First-principles data

formula  symmetry  case  theory  remark  result
splitting of chemisorbed CH3CH into adsorbed CH3C and a hydrogen adatom on Si-terminated MoSi2(112) with the tetragonal structure  -  -  RPBE//rev-vdW-DF2  not checked against measurements  reaction energy for separately adsorbed reactants and products -0.27 eV
amorphous Si3N4 with 4.3 NH2 and 4.3 NH per nm²  -  reaction C4H7O2* + H* → nPrCOOH at a full inhibitor layer of butanoic acid (bound by nPrCOOH + NH2* → C4H7O2* + NH3; 4.3 per nm²), 1.16 nm² cell  rev-vdW-DF2//r2SCAN+rVV10  r2SCAN+rVV10 missed its lab check on layers' densities and losses; a higher saddle may lie on the way; its edge-sharing tetrahedra may be unusually reactive; one patch of a glass that a learned potential made; the slab has a lower form  activation energy 2.60 eV
Cu2O(100) with 5.6 bridging OH per nm² (a model of copper's native oxide)  -  reaction O-H* + HfCl4 → O-HfCl3* + HCl at a full inhibitor layer of acetic acid (bound by AcOH + OH* → C2H3O2* + H2O; 5.6 per nm²), less one molecule per cell,, 1.43 nm² cell, gas at 10 Pa  transition-state theory on optB88-vdW//r2SCAN+rVV10  not checked against measurements; an unconfirmed saddle; with estimated vibrations  log10 of the site-normalised net rate (s⁻¹) at 150 °C, parallel reactions not considered -2.4; log10 of the site-normalised net rate (s⁻¹) at 250 °C, parallel reactions not considered 0.6; log10 of the site-normalised net rate (s⁻¹) at 350 °C, parallel reactions not considered 2.3
pristine Mo(110) compared with an amorphous Si3N4 surface carrying 4.3 NH2 and 4.3 NH groups per nm²  -  initial uptake of Mo(CO)6 after the inhibitor HCOOH (100 Pa; a layer with a one-molecule gap in each cell wherever it stays), precursor at 10 Pa  transition-state theory on optB88-vdW//r2SCAN+rVV10 (no better than guessing on published processes)  r2SCAN+rVV10 missed its lab check on sticking probabilities; first steps on ideal surfaces, not a film's selectivity; one patch of a glass that a learned potential made; the slab has a lower form; this approach missed its lab check on selectivity  lg of the substrate-to-substrate uptake rate ratio, Mo(110) divided by Si3N4, T = 150 °C -6.1; lg of the substrate-to-substrate uptake rate ratio, Mo(110) divided by Si3N4, T = 250 °C -5.5
zinc-blende gallium(III) arsenide  F-43m  Ta replacing Ga  r²SCAN  -  Bader charge of the Ta atom in charge state +2 1.57 e; Bader charge of the Ta atom in charge state +1 1.45 e; Bader charge of the Ta atom in charge state 0 1.29 e
SiO on Ni/Si-terminated NiSi(111)  -  -  RPBE//rev-vdW-DF2  the same calculation in rev-vdW-DF2 missed its lab check on binding energies  G_ads (harmonic), 10 Pa, 200 °C -1.35 eV; G_ads (harmonic), 10 Pa, 300 °C -1.09 eV; G_ads (harmonic), 10 Pa, 400 °C -0.83 eV
isolated neutral Si–Ta atom pair  -  lowest electronic state found, head-on collision, by centre-of-mass energy  scalar-relativistic Hartree-Fock  not checked against measurements; lacks spin-orbit coupling, which matters here  apsis of the collision at 1 eV 1.940 Å; apsis of the collision at 3 eV 1.804 Å; apsis of the collision at 10 eV 1.578 Å; apsis of the collision at 30 eV 1.326 Å; apsis of the collision at 100 eV 1.045 Å
gaseous GaCl(OMe)⁺  -  singlet, cation of: chloro(methoxo)gallium  ωB97X-D3(BJ)  -  d(Ga–Cl) 2.022 Å; d(Ga–O) 1.686 Å; θ_Cl-Ga-O 173 deg